hexagonal HLaS (P-6m2); LDA; V/N 17.3 Å³ per atom
rhombohedral ordered Sc0.4In0.4Ga0.2N (R3m); HSE06 (remark: doubtful); electron band mass 0.22 mₑ
monoclinic Si6TiVW (P2), on the lattice of ZrTiWSi6; r²SCAN; average nearest-neighbor distance 2.571 angstrom; mean distance d_avg of the 10 nearest atoms from the V site 2.694 angstrom
tetragonal InN4PZn2 (I-4), on the lattice of Zn2GaPN4; HSE06; calculated band gap 3.31 eV